DFT results

When trigonal VTcAl in P-3m1 is calculated with r²SCAN, the formation energy per atom is -0.34 eV/atom.

We ran r²SCAN on Mg2PdAg in P4/mmm and found that its shear elastic modulus is 32 GPa and its Young's modulus is 84 GPa.